LDA gives Cl2CrO2Ti (Pmm2) a magnetization M of 0.66 μ_B/atom.
HSE06 predicts that Ti2NbVO8 (Pmmm) has a magnetization M of 0.16 μ_B/atom.
WC gives O4TiV (P21/c) a magnetization M of 0.17 μ_B/atom.
PBE gives rock-salt CrN (Fm-3m) (remark: not the ground state) a magnetization M of 1.01 μ_B/atom.
MS2 predicts that AsFeO6ReSr (R3) has a magnetization M of 0.20 μ_B/atom.
PBEsol predicts that Ni2OSe (P4/mmm) (at 2.5 GPa) (remark: doubtful) has a magnetization M of 0.00 μ_B/atom.
LDA gives antiperovskite Co3SnC (Pm-3m) (spins ferromagnetic) a magnetization M of 0.14 μ_B/atom.
PBE predicts that MnSb2Si (P3m1) has a magnetization M of 0.83 μ_B/atom.
PBE gives Se4TaV (Cmmm) (-1.5% uniaxial strain along [001]) a magnetization M of 0.29 μ_B/atom.
PBE gives CoNiPd (P3m1) (-2% biaxial strain in the (11-20) plane) a magnetization M of 0.93 μ_B/atom.
WC gives CoFe (R-3m) a magnetization M of 2.07 μ_B/atom. Experiment gives CoFe (Pm-3m) a saturation moment per atom of 2.4 μB (nearly complete atomic order).
PBE+U predicts that Cu2EuSb2 (P4/nmm) has a magnetization M of 1.40 μ_B/atom.